Computed values

- bare cubic TaN(100), distorted, reaction aniline → NHPh* + H* (by N-H scission, with the H going to the surface's N), 1.54 nm² cell: r2SCAN+rVV10 (remark: this method missed its lab check on barriers; a structure isn't fully relaxed; the ideal slab's distortion is peculiar to this cell) reaction barrier from the adsorbed state 1.32 eV, ΔE‡ relative to the separated reactants -1.05 eV
- bare Cu(111), reaction [C7H8N]* + Ru(EtCp)2 → EtCp* + [C7H8N]Ru(EtCp) (Ru(EtCp)2 = bis(ethylcyclopentadienyl)ruthenium) at a full inhibitor layer of p-toluidine (bound by toluidine → C7H8N* + ½ H2; 4.0 per nm²), 1.48 nm² cell, gas at 10 Pa: transition-state theory on rev-vdW-DF2//r2SCAN+rVV10 (remark: not checked against measurements; a higher saddle may lie on the way; a surface atom is drawn up, over an unknown barrier; an inhibitor lifts off the surface, over an unknown barrier; from a constrained structure, not a true saddle; the products lie above the transition state; with estimated vibrations) log10 of the rate constant from the adsorbed state in s⁻¹ at 250 °C -24.1